HfZrSi2O8 [I-4m2], Ga at the Si position (Ga_Si) (site 2 of 2), 1 out of 6
functional: r2SCAN
calculated maximum bandgap in the neighbourhood of the Fermi energy: 5.255 eV
calculated ε(lowest unoccupied) − ε(highest occupied): 0.000 eV